| crystal | system | method | remark | result |
|---|---|---|---|---|
| H atom transfer from adsorbed CH<sub>3</sub>CH<sub>2</sub>CH<sub>2</sub>CH<sub>2</sub> to the Si-terminated NbSi<sub>2</sub>(10-12) surface, leaving CH<sub>3</sub>CH<sub>2</sub>CH<sub>2</sub>CH* | - | rev-vdW-DF2 | the barrier may be too low, as DFT didn't follow the whole path | breaking C-H bond distance at the TS 1.80 Å; magnitude of the imaginary frequency at the transition state in the rigid-slab approximation 575 cm-1; net Bader charge of the adsorbate at the transition state -1.17 e; ΔZPE‡ (forward) -0.15 eV |
| the reaction CH3NCH2* + O* → CH3NCH* + OH* on Mo(111) | - | rev-vdW-DF2 | - | breaking C-H bond distance at the TS 1.48 Å; TS H···O distance (bond formation) 1.26 Å; magnitude of the imaginary frequency at the transition state in the rigid-slab approximation 1519 cm-1; net Bader charge of the adsorbate at the transition state -1.64 e; ΔZPE‡ (forward) -0.14 eV |
| H atom transfer from adsorbed CH<sub>3</sub>CH to the Al-terminated RuAl(100) surface, leaving CH<sub>2</sub>CH* | - | rev-vdW-DF2 | - | breaking C-H bond distance at the TS 1.77 Å; magnitude of the imaginary frequency at the transition state in the rigid-slab approximation 631 cm-1; net Bader charge of the adsorbate at the transition state -1.58 e; ΔZPE‡ (forward) -0.15 eV |
| CH<sub>3</sub>N* -> CH<sub>2</sub>N* + H* on δ-Ni<sub>2</sub>Si(100) with Ni termination, in the b < a < c setting | - | rev-vdW-DF2 | - | breaking C-H bond distance at the TS 1.69 Å; magnitude of the imaginary frequency at the transition state in the rigid-slab approximation 667 cm-1; net Bader charge of the adsorbate at the transition state -1.01 e; ΔZPE‡ (forward) -0.14 eV |
| reaction Ru(cymene)(chd)* → Ru(cyclo[C(C(CH3)2)CHCHC(CH3)CHCH])(chd)* + H* on Ru(0001) | chd: 1,3-cyclohexadiene, cymene: p-cymene | rev-vdW-DF2 | - | breaking C-H bond distance at the TS 1.48 Å; magnitude of the imaginary frequency at the transition state in the rigid-slab approximation 831 cm-1; net Bader charge of the adsorbate at the transition state -0.22 e; ΔZPE‡ (forward) -0.13 eV |
| the reaction CH3CH(CH3)NCHCHO* + O* → CH3CH(CH3)NCHCO* + OH* on Ni(111) | - | rev-vdW-DF2 | - | breaking C-H bond distance at the TS 1.46 Å; TS H···O distance (bond formation) 1.31 Å; magnitude of the imaginary frequency at the transition state in the rigid-slab approximation 1602 cm-1; net Bader charge of the adsorbate at the transition state -1.48 e; ΔZPE‡ (forward) -0.17 eV |
| CH<sub>2</sub>CHC(O)CHCHCHC* + O* → CH<sub>2</sub>CHC(O)CHCCHC* + OH* on Rh(111) | - | rev-vdW-DF2 | - | breaking C-H bond distance at the TS 1.61 Å; TS H···O distance (bond formation) 1.09 Å; magnitude of the imaginary frequency at the transition state in the rigid-slab approximation 642 cm-1; net Bader charge of the adsorbate at the transition state -1.37 e; ΔZPE‡ (forward) -0.17 eV |
| CH<sub>3</sub>CH<sub>2</sub>CH<sub>2</sub>* dissociation into CH<sub>3</sub>CHCH<sub>2</sub>* and H* on the Si-terminated C49-TiSi<sub>2</sub>(021) surface (a < c < b) | - | rev-vdW-DF2 | - | breaking C-H bond distance at the TS 1.92 Å; magnitude of the imaginary frequency at the transition state in the rigid-slab approximation 449 cm-1; net Bader charge of the adsorbate at the transition state -1.36 e; ΔZPE‡ (forward) -0.20 eV |
| CH<sub>2</sub>CH(a) → CH<sub>2</sub>C(a) + H(a) on CoSi<sub>2</sub>(110)-Co/Si | - | rev-vdW-DF2 | - | breaking C-H bond distance at the TS 1.74 Å; magnitude of the imaginary frequency at the transition state in the rigid-slab approximation 650 cm-1; net Bader charge of the adsorbate at the transition state -0.91 e; ΔZPE‡ (forward) -0.18 eV |
| H atom transfer from adsorbed CH<sub>3</sub>CHCHC to the Si-terminated Mo<sub>3</sub>Si(110) surface, leaving CH<sub>2</sub>CHCHC* | - | rev-vdW-DF2 | - | breaking C-H bond distance at the TS 1.83 Å; magnitude of the imaginary frequency at the transition state in the rigid-slab approximation 643 cm-1; net Bader charge of the adsorbate at the transition state -2.32 e; ΔZPE‡ (forward) -0.19 eV |
| reaction MoCp2* → Mo(cyclo[CCHCHCHCH])(Cp)* + H* on Mo/N-terminated β-Mo2N(001) | - | rev-vdW-DF2 | - | breaking C-H bond distance at the TS 1.45 Å; magnitude of the imaginary frequency at the transition state in the rigid-slab approximation 657 cm-1; net Bader charge of the adsorbate at the transition state -1.05 e; ΔZPE‡ (forward) -0.19 eV |
| the reaction CH3C(O)NCH* → CH3C(O)NC* + H* on Co(0001) | - | rev-vdW-DF2 | - | breaking C-H bond distance at the TS 1.39 Å; magnitude of the imaginary frequency at the transition state in the rigid-slab approximation 174 cm-1; net Bader charge of the adsorbate at the transition state -0.78 e; ΔZPE‡ (forward) -0.13 eV |
| reaction Ir(EtCp)(chd)* + O* → Ir(cyclo[CH2CHCHCHCHCH])(EtCp)* + OH* on Ir(211) | chd: 1,3-cyclohexadiene | rev-vdW-DF2 | a much lower path may exist | breaking C-H bond distance at the TS 1.40 Å; TS H···O distance (bond formation) 1.47 Å; magnitude of the imaginary frequency at the transition state in the rigid-slab approximation 1210 cm-1; net Bader charge of the adsorbate at the transition state -0.71 e; ΔZPE‡ (forward) -0.15 eV |
| H transfer from adsorbed CH<sub>3</sub>C(O)CHC(CH<sub>2</sub>)O to the Ni/Si-terminated NiSi(010) surface (unit cell with b < a < c) to give CH<sub>2</sub>C(O)CHC(CH<sub>2</sub>)O* and H* | - | rev-vdW-DF2 | - | breaking C-H bond distance at the TS 1.60 Å; magnitude of the imaginary frequency at the transition state in the rigid-slab approximation 921 cm-1; net Bader charge of the adsorbate at the transition state -2.12 e; ΔZPE‡ (forward) -0.16 eV |
| CH<sub>3</sub>CCH* → CH<sub>3</sub>CC* + H* step on ruthenium/silicon-terminated CsCl-type RuSi(110) | - | rev-vdW-DF2 | - | breaking C-H bond distance at the TS 1.57 Å; magnitude of the imaginary frequency at the transition state in the rigid-slab approximation 825 cm-1; net Bader charge of the adsorbate at the transition state -0.91 e; ΔZPE‡ (forward) -0.16 eV |
| H atom transfer from adsorbed CH<sub>3</sub>N to the Si-terminated TaSi<sub>2</sub>(10-12) surface, leaving CH<sub>2</sub>N* | - | rev-vdW-DF2 | the surface itself rearranges | breaking C-H bond distance at the TS 1.65 Å; magnitude of the imaginary frequency at the transition state in the rigid-slab approximation 871 cm-1; net Bader charge of the adsorbate at the transition state -1.53 e; ΔZPE‡ (forward) -0.17 eV |
| reaction CH<sub>2</sub>CH(a) → C<sub>2</sub>H<sub>2</sub>(a) + H(a) on Al-terminated γ-TiAl(110) | - | rev-vdW-DF2 | - | breaking C-H bond distance at the TS 1.63 Å; magnitude of the imaginary frequency at the transition state in the rigid-slab approximation 836 cm-1; net Bader charge of the adsorbate at the transition state -2.61 e; ΔZPE‡ (forward) -0.15 eV |
| the reaction cyclo[C(CH2)CCHCHCH]* → cyclo[C(CH)CCHCHCH]* + H* on Al/Sc-terminated Al3Sc(111) | - | rev-vdW-DF2 | - | breaking C-H bond distance at the TS 1.67 Å; magnitude of the imaginary frequency at the transition state in the rigid-slab approximation 855 cm-1; net Bader charge of the adsorbate at the transition state -2.75 e; ΔZPE‡ (forward) -0.17 eV |
| HCO* → CO* + H* on the Sc/Si-terminated ScSi(010) surface (lattice constants c < a < b) | - | rev-vdW-DF2 | the program warned about an electronic state | breaking C-H bond distance at the TS 1.66 Å; magnitude of the imaginary frequency at the transition state in the rigid-slab approximation 753 cm-1; net Bader charge of the adsorbate at the transition state -1.23 e; ΔZPE‡ (forward) -0.15 eV |
| CH<sub>3</sub>CH(CH<sub>3</sub>)NC(CH<sub>3</sub>)N(a) → CH<sub>3</sub>C(CH<sub>3</sub>)NC(CH<sub>3</sub>)N(a) + H(a) on CoSi(100)-Co/Si | - | rev-vdW-DF2 | - | breaking C-H bond distance at the TS 1.67 Å; magnitude of the imaginary frequency at the transition state in the rigid-slab approximation 302 cm-1; net Bader charge of the adsorbate at the transition state -0.96 e; ΔZPE‡ (forward) -0.19 eV |
| reaction Ni(tmeda)Cl2* → Ni(CH3N(CH2)CH2CH2N(CH3)CH3)Cl2* + H* on Al/Ni-terminated NiAl(110) | tmeda: tetramethylethylenediamine | rev-vdW-DF2 | the barrier may be too low, as DFT didn't follow the whole path | breaking C-H bond distance at the TS 1.60 Å; magnitude of the imaginary frequency at the transition state in the rigid-slab approximation 1030 cm-1; net Bader charge of the adsorbate at the transition state -0.95 e; ΔZPE‡ (forward) -0.19 eV |
| HCN(a) → CN(a) + H(a) on CoAl(110)-Al/Co | - | rev-vdW-DF2 | - | breaking C-H bond distance at the TS 1.41 Å; magnitude of the imaginary frequency at the transition state in the rigid-slab approximation 549 cm-1; net Bader charge of the adsorbate at the transition state -1.04 e; ΔZPE‡ (forward) -0.15 eV |
| H atom transfer from adsorbed CH<sub>3</sub>C(CH<sub>2</sub>)NH<sub>2</sub> to the Si-terminated NiSi<sub>2</sub>(111) surface, leaving CH<sub>2</sub>C(CH<sub>2</sub>)NH<sub>2</sub>* | - | rev-vdW-DF2 | - | breaking C-H bond distance at the TS 1.66 Å; magnitude of the imaginary frequency at the transition state in the rigid-slab approximation 663 cm-1; net Bader charge of the adsorbate at the transition state -0.69 e; ΔZPE‡ (forward) -0.17 eV |
| loss of one H atom from adsorbed CH<sub>2</sub>CH<sub>2</sub>OH to the Cu(111) surface, leaving CH<sub>2</sub>CHOH* and H* | - | rev-vdW-DF2 | - | breaking C-H bond distance at the TS 1.55 Å; magnitude of the imaginary frequency at the transition state in the rigid-slab approximation 920 cm-1; net Bader charge of the adsorbate at the transition state -0.22 e; ΔZPE‡ (forward) -0.19 eV |